orthorhombic CaLaAuSe3 in Cmcm / r2SCAN+rVV10 / calculated least direct gap with spin-orbit coupling: 1.47 eV
rhombohedral Cs2Rb2CdP2 in R-3m / r2SCAN+rVV10 / mean electron effective mass: 0.30 m_e
hexagonal Y2NiSb2 in P6_3/mmc, 121Sb Mössbauer spectrum / r²SCAN / mean isomer shift against InSb: 2.01 mm/s
orthorhombic LaYTe3 in Cmcm / r2SCAN+rVV10 / electron density of states mass: 0.62 m_e / effective density of conduction states at 300 K: 1.2e+19 per cm³ / distance to the next conduction band: 0.46 eV / hole mass: 0.46 m_e / hole density of states mass: 0.53 m_e / effective density of valence states at 300 K: 9.8e+18 per cm³
tetragonal CoNiCu in P4/nmm / r²SCAN / electrons per atom (filled shells, Co 3d): 7.7 / band centre from the Fermi level (filled shells, Co 3d): -2.96 eV / electrons per atom (filled shells, Ni 3d): 8.9 / band centre from the Fermi level (filled shells, Ni 3d): -2.03 eV / electrons per atom (filled shells, Cu 3d): 9.8 / band centre from the Fermi level (filled shells, Cu 3d): -2.97 eV
La2Pd4GaP3 in P-4m2 / r²SCAN / resistivity times mean free path along worst axis: 26.0 ×10⁻¹⁶ Ω m²
Li3Pd3Zn2 in R3m / r²SCAN / absorption of a small sphere in water (400 to 700 nm): 26 μm²/μm³ / absorption of a small sphere in water (700 to 1350 nm): 3.9 μm²/μm³
monoclinic YPu2Br6 in C2/m / r2SCAN+rVV10 / sizes of spin moments (with spin-orbit coupling, Pu): 5.17 μB / net spin moment (with spin-orbit coupling): 12.14 μB per formula unit
cubic Sc3Cu3Bi4 in I-43d / r²SCAN / r2SCAN gap without the coupling: 0.42 eV
NbN in I41md / r²SCAN / distance to the next valence band: 0.35 eV
ScRhPdSb in F-43m / r²SCAN / interband ε2 (0.5 eV): 34 / interband ε2 (0.75 eV): 24 / interband ε2 (1 eV): 15 / interband ε2 (1.25 eV): 8.7 / interband ε2 (1.5 eV): 19 / interband ε2 (2 eV): 11
hexagonal Zr4SnC2Te in P-6m2 / r²SCAN / states at the Fermi level: 0.33 per eV per atom
tetragonal LaSc2Ir2 in I4/mmm / r²SCAN / mean Bader charge (La): 1.54 e / mean Bader charge (Sc): 1.44 e / mean Bader charge (Ir): -2.21 e
C15H12O2S in P-1 / r2SCAN+rVV10 / bulk over shear modulus: 2.35 / longitudinal sound speed: 3.64 km/s / transverse sound speed: 1.90 km/s / mean sound speed: 2.12 km/s / Debye temperature: 297 K / minimum lattice thermal conductivity: 0.91 W/(m K)
tetragonal La5Cu2Au in I4/mcm / r²SCAN / field gradient Vzz (Cu): 5.24 ×10²¹ V/m² / field gradient's asymmetry (Cu): 0.33 / quadrupole coupling size (Cu): 27.9 MHz / highest NQR line (Cu): 14.2 MHz
tetragonal TiNbPd in P4/nmm / r²SCAN / absorption of a small sphere in water (400 to 700 nm): 12 μm²/μm³ / absorption of a small sphere in water (700 to 1350 nm): 3.8 μm²/μm³
Ca2Rh4ZnGe3 in P-4m2 / r²SCAN / quadrupole coupling size (Zn): 3.03 MHz / highest NQR line (Zn): 0.908 MHz
hexagonal Ti6NiP2 in P-62m / r²SCAN / mean Bader basin volume (Ti): 11.5 Å³ / mean Bader basin volume (Ni): 19.9 Å³ / mean Bader basin volume (P): 21.7 Å³
Ca3Pd6In2 in Im-3m / r²SCAN (remark: metallic, and in good metals electrons carry most of the heat) / bulk over shear modulus: 2.44 / longitudinal sound speed: 4.00 km/s / transverse sound speed: 2.06 km/s / mean sound speed: 2.31 km/s / Debye temperature: 249 K / minimum lattice thermal conductivity: 0.59 W/(m K)
CsCl-type GdAg / r²SCAN / unscreened plasma energy of free electrons: 4.42 eV / lowest plasmon: 11.57 eV / plasmonic quality −ε1/ε2 at 633 nm: 0.51 / sunlight absorbed by an opaque piece: 42 % / daylight through a 10 nm film: 49 % / mean interband ε2 from 800 to 2500 nm: 30
monoclinic Ca2NiPoO6 in P2_1/c / r2SCAN+U / distance to the next valence band of its spin: 0.07 eV
orthorhombic CaIrSn in Pnma / r²SCAN / elastic constant (C11): 121 GPa / elastic constant (C12): 67.4 GPa / elastic constant (C13): 73.4 GPa / elastic constant (C22): 142 GPa / elastic constant (C23): 100 GPa / elastic constant (C33): 159 GPa
monoclinic ordered Cs0.5Li0.5F in C2/c / r²SCAN / mean Bader basin volume (Cs): 33.4 Å³ / mean Bader basin volume (Li): 2.9 Å³ / mean Bader basin volume (F): 17.2 Å³
La2MoO5 in I4/m / r2SCAN+U / bulk modulus: 136 GPa